DFT results

Within HSEsol, RuRhZnSn (space group F-43m) is found to have a computed band gap of 0.00 eV. Within r2SCAN, ZnC4H4Se4 (space group C2) is found to have a lowest optical phonon at the zone centre (negative if imaginary) of 37.28 cm⁻¹, a mean electronic relative permittivity of 4.022 and a long-wavelength refractive index (mean over directions) of 2.006. Within rSCAN, FeCsF6 (space group R-3m) is found to have a hole mass (harmonic mean over directions) of 6.124 m_e and a largest spin moment on one atom of 2.514 μB. CdSe (space group Cmc21) was studied in revM11, where its computed band gap equals 5.77 eV. Experimentally, CdSe (hexagonal) has a band gap of 1.75 eV (A valence band). SnCd3Te4 (space group I-42m) was studied in HSE06, where its computed band gap equals 1.24 eV. Within PET-OMAD-S (machine-learned potential), Zr3ScN (space group Pm-3m) (remark: without LO-TO splitting) is found to have a highest zone-center phonon frequency of 507 cm⁻¹. Within PET-MAD-S 1.6 (machine-learned potential), KLi2F3 (space group Immm) (-0.8% biaxial strain in the (010) plane) (remark: without LO-TO splitting) is found to have a highest zone-center phonon frequency of 507 cm⁻¹. Within HSE06, Ga2Cu2STe3 (space group C2) (biaxial ε∥ = +1%, (001) plane) (remark: without LO-TO splitting) is found to have a highest zone-center phonon frequency of 303 cm⁻¹. Within HSE06, Rh3HfTi2 (space group P4/mmm) is found to have a formation energy of -0.96 eV per atom. Within PBEsol, ZnBa2H6 (space group P-3m1) (biaxial ε∥ = +1.2%, (0001) plane) (remark: without LO-TO splitting) is found to have a highest zone-center phonon frequency of 1184 cm⁻¹. HgYAuGa (space group F-43m) (on the lattice of MgYAuGa) was studied in HSE06 (remark: doubtful), where its mean Fermi velocity equals 9.655 10⁵ m/s. Within vdW-DF3-opt1, Ni3W4 (space group P6/mmm) (in the Ta4Ni3 lattice) is found to have a density of states within about 0.2 eV of the Fermi level of 1.268 states/eV per atom. Within HSE12s, GaCd2CuSe4 (space group I-4) (remark: without LO-TO splitting) is found to have a highest zone-center phonon frequency of 249 cm⁻¹. Within HSE06, Au3Ag3O4 (space group R-3m) is found to have a volume of 17.2 Å³ per atom. Within HSE06+BSE, MgCaAsCl (space group R-3m) is found to have a binding energy of the lowest direct exciton of 0.509 eV and a refractive index at 589 nm with excitons of 2.593. Pt3Fe3Sb2As (space group P-6) was studied in PBEsol, where its volume equals 17.0 Å³ per atom. Ca2GeO4 (space group Ama2) was studied in SevenNet-l3i5 (machine-learned potential) (remark: without LO-TO splitting), where its highest zone-center phonon frequency equals 712 cm⁻¹. Within HSE06, RbKH2F4 (space group I422) (at 2 GPa) is found to have a volume of 14.0 Å³ per atom. Zr3Se2SH3Cl3 (space group Cm) was studied in rVV10, where its volume equals 18.1 Å³ per atom. Within r2SCAN, Si3Ge2Sn (space group P3m1) (-1.6% [0001] uniaxial strain) is found to have a volume of 22.9 Å³ per atom. Within PBEsol, GaAl3P2Sb2 (space group C2) is found to have a hole mass (harmonic mean over directions) of 0.251 m_e, a shear modulus (Hill average) of 37.21 GPa, a Young's modulus (Hill average) of 94.37 GPa, a highest zone-centre vibration of the computed cell of 420.6 cm⁻¹, an energy of mixing from Al2PSb and Ga2PSb in the I-42d structure of 2.595 meV/atom and a Poisson's ratio (Hill average) of 0.268. Within PBEsol, AlVZr2N2 (space group Imm2) is found to have a lowest optical phonon at the zone centre (negative if imaginary) of -58.19 cm⁻¹. SrLaPd2As2 (space group P-3m1) was studied in r2SCAN, where its resistivity times mean free path, ρλ (along c) equals 1357 10⁻¹⁶ Ω m². Within MS1, KIBr2 (space group R-3m) is found to have a mean electron effective mass of 1.00 electron masses. LuLaP2 (space group P4/mmm) was studied in PET-MAD-S 1.6 (machine-learned potential), where its volume equals 24.4 Å³ per atom. BiCoTi (space group F-43m) was studied in PBEsol (remark: without LO-TO splitting), where its highest zone-center phonon frequency equals 241 cm⁻¹. Ga3In2N5 (space group R3m) was studied in r2SCAN (remark: without LO-TO splitting), where its highest zone-center phonon frequency equals 717 cm⁻¹. Within LDA, AlPdRh2 (space group I4/mmm) (in the Rh2PdSn lattice) is found to have a density of states within about 0.2 eV of the Fermi level of 1.347 states/eV per atom and a mean Fermi velocity of 2.102 10⁵ m/s. Au2SiSb (space group R-3m) was studied in HSE06, where its density of states within about 0.2 eV of the Fermi level equals 0.340 states/eV per atom and its mean Fermi velocity equals 12.21 10⁵ m/s. Within r2SCAN, HfZrTi2N4 (space group Pmmm) is found to have a formation energy of -1.88 eV per atom. Mg3Zn2O5 (space group R-3m) was studied in GAM, where its formation energy equals -1.79 eV per atom. Within HSE06, HfSi (space group Fm-3m) is found to have a density of states within about 0.2 eV of the Fermi level of 0.195 states/eV per atom and a mean Fermi velocity of 5.652 10⁵ m/s.